According to LDA (VWN), Al4P3As (space group P-4m2, No. 115) has a mean electron effective mass of 0.31 m_e.
According to LDA, Cu2Al2STe3 (space group C2) (remark: doubtful) has a mean electronic relative permittivity of 9.513 and a long-wavelength refractive index (mean over directions) of 3.084.
At the r2SCAN level, Pb3Ge5 (space group Pmm2) shows a density of states within about 0.2 eV of the Fermi level of 0.141 states/eV per atom.
At the HSE06 level, GaAlB2Sb4 (space group Cm, No. 8) shows a calculated smallest direct gap of 0.809 eV.
At the GW (G0W0 from r2SCAN) level, Ca3Cd2Se4Te (space group Cm, No. 8) shows a calculated band gap of 2.25 eV.
According to v2-sregTM, Ga2Al3N5 (space group Imm2, No. 44) has a mean electron effective mass of 0.26 m_e.
According to WC, Cd2Zn2S3Se (space group Pmm2, No. 25) has a mean electron effective mass of 0.11 m_e.
According to LDA, NbIrAl2 (space group P4/mmm) has a density of states within about 0.2 eV of the Fermi level of 0.282 states/eV per atom, a mean Fermi velocity of 6.278 10⁵ m/s, a shear modulus (Hill average) of 97.97 GPa, a Young's modulus (Hill average) of 252.0 GPa, an elastic constant C11 of 357.8 GPa and an elastic constant C12 of 108.0 GPa.
According to HSEsol, Pt2Cu5Ni (space group I4/mmm, No. 139) ((100) in-plane biaxial strain of -2%) has an energy relative to the unstrained cell of 9.428 meV/atom and a mean in-plane stress, positive in tension of -6.511 GPa.
According to HSE06, LiAuO2 (space group Cmcm) has a volume of 13.0 Å³/atom.
According to PBEsol, TlCu2InCl6 (space group R-3) has a formation energy of -0.83 eV/atom.
According to HSE06, Al8P7As (space group F-43m) (on the lattice of Ga8P7As) has a calculated smallest direct gap of 2.097 eV.
According to HSE06, BaSc2Ag3 (space group P4/mmm, No. 123) has a volume of 23.8 Å³/atom.
At the PET-OMat-S+D3(BJ) (machine-learned potential) level, Ag2ZnCl4 (space group I-42m, No. 121) (remark: doubtful: it relaxed to a cell whose proportions differ from the given one's by over 8%) shows a formation energy of -0.90 eV/atom.
At the MACE-MPA-0 (machine-learned potential) level, CoPt7 (space group I4/mmm, No. 139) shows a shear modulus (Hill average) of 74.21 GPa, a Young's modulus (Hill average) of 203.1 GPa, an elastic constant C11 of 326.3 GPa, an elastic constant C12 of 226.5 GPa, an elastic constant C13 of 221.7 GPa and an elastic constant C33 of 325.7 GPa.
At the AM05 level, TiVGe (space group I4/mmm, No. 139) shows a density of states within about 0.2 eV of the Fermi level of 0.564 states/eV per atom.